We ran DFT (r2SCAN) on Cl trapped at a vacancy of Ir in IrO2 (space group P42/mnm, No. 136) (Cl coordinated by 4 O) and found that its minimum Cl-O distance is 1.81 Å and its Cl–vacancy distance (vacancy on the nearest ideal Ir site) is 0.82 Å.